Formula	Space group	Theory	Result
CaB8O11(OH)4	P21	HSE	calculated least direct gap 7.26 eV; calculated band gap with spin-orbit coupling 7.26 eV
Ca(SeH)I	P63mc	HSE	calculated least direct gap 4.77 eV; calculated band gap with spin-orbit coupling 4.26 eV; calculated least direct gap with spin-orbit coupling 4.51 eV